First-principles data

- Ti(CH3)I3 on Al-terminated Al3Ti(110): rev-vdW-DF2 shortest bond from adsorbate Ti to surface Al 2.78 Å, shortest bond from adsorbate Ti to surface Ti 2.79 Å, shortest bond from adsorbate C to surface Al 2.12 Å, shortest bond from adsorbate I to surface Al 2.72 Å, Ti-C bond length within the adsorbate 2.37 Å, longest C-H bond length within the adsorbate 1.12 Å